Computed values

Crystal & Space group & Functional & Result & measured \\
\hline
Li2HgO2 & I4/mmm & r2SCAN+D4 & theoretical density 5.93 g/cm3; E_hull (compound itself excluded from the hull) -119 meV/atom & - \\
Li4Ti11B6O12 & P321 & r2SCAN & theoretical density 4.61 g/cm3; E_hull (compound itself excluded from the hull) 5 meV/atom; cohesive energy 6.28 eV atom⁻¹; DOS at E_F 0.14 per eV per atom & - \\
NbRuSb half-Heusler & - & r2SCAN & theoretical density 8.96 g/cm3; E_hull (compound itself excluded from the hull) -218 meV/atom; cohesive energy 5.62 eV atom⁻¹ & - \\
NaBO2 & P6_3/m & r2SCAN & theoretical density 2.10 g/cm3; cohesive energy 5.61 eV atom⁻¹ & NaBO2 (R-3c): density 2.46 g/cm³ (298 K) \\
ZrTeI & Pmmn & r2SCAN+rVV10 & theoretical density 6.02 g/cm3; E_hull (compound itself excluded from the hull) 30 meV/atom; cohesive energy 4.35 eV atom⁻¹; DOS at E_F 0.46 per eV per atom & - \\
In2Se3 & R3m & r2SCAN+rVV10 & theoretical density 5.68 g/cm3; cohesive energy 3.36 eV atom⁻¹ & In2Se3 (hexagonal): density 5.8 g/cm³ (298 K); In2Se3 (phase not stated): cohesive energy 3.05 eV per atom (heats of formation) \\
ThSe2 & Amm2 & rev-vdW-DF2 & theoretical density 8.49 g/cm3; E_hull (compound itself excluded from the hull) 29 meV/atom & ThSe2 (orthorhombic, Pnma): density 8.5 g/cm³ (298 K) \\
Ga5Cr3O12 & I2_13 & r2SCAN+U & theoretical density 5.79 g/cm3; E_hull (compound itself excluded from the hull) 54 meV/atom & - \\
Sr2ThS3 & C2/m & r2SCAN & theoretical density 5.44 g/cm3; E_hull (compound itself excluded from the hull) 120 meV/atom; cohesive energy 5.27 eV atom⁻¹; DOS at E_F 0.50 per eV per atom & - \\
Zr5Tl3Sn & P63/mcm & r2SCAN & theoretical density 9.62 g/cm3; E_hull (compound itself excluded from the hull) 47 meV/atom; cohesive energy 4.48 eV atom⁻¹; DOS at E_F 0.97 per eV per atom & - \\
RbHfSe2 & R-3m & r2SCAN+rVV10 & theoretical density 6.78 g/cm3; E_hull (compound itself excluded from the hull) 53 meV/atom; cohesive energy 4.70 eV atom⁻¹; DOS at E_F 0.39 per eV per atom & - \\
Y2BP7O22 & R3c & r2SCAN & theoretical density 2.77 g/cm3; cohesive energy 5.80 eV atom⁻¹ & - \\
Cu2CdGeF8 & Cmmm & r2SCAN+D4 & theoretical density 4.95 g/cm3; E_hull (compound itself excluded from the hull) 187 meV/atom & - \\
Cd2P2Se6 & R-3 & vdW-DF3-opt2 & theoretical density 5.16 g/cm3; E_hull (compound itself excluded from the hull) -46 meV/atom & density 5.03 g/cm³ (rhombohedral, experimental) \\
NiZnAl2 & P4/mmm & r2SCAN & theoretical density 5.47 g/cm3; cohesive energy 3.59 eV atom⁻¹; DOS at E_F 0.42 per eV per atom & - \\
cubic perovskite AgMgF3 & Pm-3m & r2SCAN & theoretical density 5.25 g/cm3; E_hull (compound itself excluded from the hull) 15 meV/atom; cohesive energy 4.20 eV atom⁻¹ & - \\
YCuZnSb2 & P3m1 & r2SCAN & theoretical density 6.47 g/cm3; cohesive energy 3.44 eV atom⁻¹; DOS at E_F 0.07 per eV per atom & - \\
YGeTe4 & P4/nmm & r2SCAN+D4 & theoretical density 6.31 g/cm3; E_hull (compound itself excluded from the hull) 21 meV/atom; DOS at E_F 0.17 per eV per atom & - \\
BaZnPF & P4/nmm & r2SCAN+rVV10 & theoretical density 5.24 g/cm3; E_hull (compound itself excluded from the hull) -17 meV/atom; cohesive energy 4.22 eV atom⁻¹ & - \\
ZrNb3 & P4/nmm & PBEsol & theoretical density 8.24 g/cm3; DOS at E_F 1.62 per eV per atom & - \\
AgBi2 & R3m & r2SCAN & theoretical density 9.72 g/cm3; E_hull (compound itself excluded from the hull) 221 meV/atom; cohesive energy 2.26 eV atom⁻¹; DOS at E_F 0.43 per eV per atom & - \\
KNaTm2Pb4 & P4/mmm & r2SCAN & theoretical density 8.70 g/cm3; E_hull (compound itself excluded from the hull) 38 meV/atom; DOS at E_F 0.28 per eV per atom & - \\
CsCu4SeS2 & P4/mmm & r2SCAN & theoretical density 5.63 g/cm3; E_hull (compound itself excluded from the hull) 10 meV/atom; cohesive energy 3.60 eV atom⁻¹; DOS at E_F 0.40 per eV per atom & - \\
TeI & C2/m & r2SCAN+D4 & theoretical density 4.67 g/cm3; E_hull (compound itself excluded from the hull) 106 meV/atom & TeI (β, C2/m): density 5.56 g/cm³ (single crystal) \\